| Compound | Space group | Case | Functional | Remark | Maximum PF/τ at 300 K [×10¹⁰ W/(m K² s)] | Maximum PF/τ at 600 K [×10¹⁰ W/(m K² s)] | Maximum PF/τ at 900 K [×10¹⁰ W/(m K² s)] |
|---|---|---|---|---|---|---|---|
| Ba4OCl6 | P63mc | holes | r2SCAN + spin-orbit coupling | The holes are so heavy that they may hop rather than move in bands, which the calculation assumes | 4.8 | 3.6 | 2.7 |
| Ca2P2S6 | P21/c | holes | HSE06 + spin-orbit coupling | - | 15 | 22 | 23 |
| Rb2Pb(SeO4)2 | R-3m | electrons | HSE06 + spin-orbit coupling | - | 4.5 | 10 | 13 |
| CuAlBr4 | No. 112 | electron transport | r2SCAN + spin-orbit coupling | - | 2.3 | 6.4 | 11 |
| Ag5(AsO4)F2 | No. 38 | p-type carriers | r2SCAN + spin-orbit coupling | The undoped crystal's own electrons and holes change the coefficient by 10 μV/K or more up to 10²⁰ per cm³ at 300 K, up to 10²⁰ at 600 K and up to 10²¹ at 900 K, and the second set's often at heavier doping and lower temperature too. Those values, of which some even have their sign reversed, hang on the gap, and on giving electrons and holes the same relaxation time. r2SCAN usually makes a gap too narrow. HSE06 gives these bands a gap of 1.15 eV | 15 | 25 | 23 |
| schafarzikite-type ZnSb2O4 | - | electron transport | r2SCAN + spin-orbit coupling | - | 12 | 23 | 32 |
| Mg2AlSbO6 | R3 | electrons | r2SCAN + spin-orbit coupling | - | 2.6 | 7.2 | 13 |
| CaSeO4 | No. 64 | p-type carriers | HSE06 + spin-orbit coupling | - | 12 | 19 | 20 |